DFT results

Ca2NiPdN (P4/mmm); DFT (r2SCAN); reflectance (450 nm): 55 %; reflectance (550 nm): 53 %; reflectance (633 nm): 55 %; reflectance (650 nm): 55 %
CuAg₄Ga₄ (I4/mmm); DFT (r2SCAN); reflectance (450 nm): 74 %; reflectance (550 nm): 75 %; reflectance (633 nm): 78 %; reflectance (650 nm): 79 %
Sc8CS3 (R-3m); DFT (r2SCAN); reflectance (450 nm): 38 %; reflectance (550 nm): 40 %; reflectance (633 nm): 45 %; reflectance (650 nm): 46 %
YCu₂AlGe (I4mm); DFT (r2SCAN); reflectance (450 nm): 43 %; reflectance (550 nm): 47 %; reflectance (633 nm): 49 %; reflectance (650 nm): 49 %
Sc3Ni (Immm); DFT (r2SCAN); reflectance (450 nm): 45 %; reflectance (550 nm): 47 %; reflectance (633 nm): 48 %; reflectance (650 nm): 50 %
HfSe (P-6m2); DFT (r2SCAN); reflectance (450 nm): 43 %; reflectance (550 nm): 46 %; reflectance (633 nm): 49 %; reflectance (650 nm): 50 %
Y₂NiAl₂ (Immm); DFT (r2SCAN); reflectance (450 nm): 45 %; reflectance (550 nm): 52 %; reflectance (633 nm): 51 %; reflectance (650 nm): 51 %
SrPtAu (Imma); DFT (r2SCAN); reflectance (450 nm): 52 %; reflectance (550 nm): 59 %; reflectance (633 nm): 62 %; reflectance (650 nm): 62 %
Pr₂BiO₂ (I4/mmm); DFT (r2SCAN); reflectance (450 nm): 19 %; reflectance (550 nm): 9 %; reflectance (633 nm): 53 %; reflectance (650 nm): 58 %
Sc₂IrIn (P4/mmm); DFT (r2SCAN); reflectance (450 nm): 46 %; reflectance (550 nm): 49 %; reflectance (633 nm): 53 %; reflectance (650 nm): 53 %
Ni6Zn5Si (Immm); DFT (r2SCAN); reflectance (450 nm): 41 %; reflectance (550 nm): 56 %; reflectance (633 nm): 61 %; reflectance (650 nm): 62 %
V6W5Ru (Immm); DFT (r2SCAN); reflectance (450 nm): 55 %; reflectance (550 nm): 58 %; reflectance (633 nm): 60 %; reflectance (650 nm): 61 %
BaPdAgSb₂ (I-4m2); r2SCAN+rVV10; reflectance (450 nm): 47 %; reflectance (550 nm): 46 %; reflectance (633 nm): 44 %; reflectance (650 nm): 44 %
Sr₂CuNiN₂ (Pmmm); DFT (r2SCAN); reflectance (450 nm): 26 %; reflectance (550 nm): 26 %; reflectance (633 nm): 26 %; reflectance (650 nm): 27 %
Y2Rh3Sb (P63/mmc); DFT (r2SCAN); reflectance (450 nm): 54 %; reflectance (550 nm): 60 %; reflectance (633 nm): 57 %; reflectance (650 nm): 57 %
CoPt₂Cu (R-3m); DFT (r2SCAN); reflectance (450 nm): 61 %; reflectance (550 nm): 65 %; reflectance (633 nm): 68 %; reflectance (650 nm): 69 %